Computed values

According to rev-vdW-DF2, the band of the free N-H stretch of weakly hydrogen-bonded NH2 bonded to Hf and Si (one mode per cell) at the reacting site after the step N-H* + HfCl4 → N-HfCl3* + HCl on NH$_2$-terminated α-cristobalite SiO$_2$(101) (4.9 NH$_2$/nm²) (cell covering 1.6 square nanometres) (remark: one of several forms of this termination; the product may have lower forms) has an average length of the stretching bonds of 1.025 Å.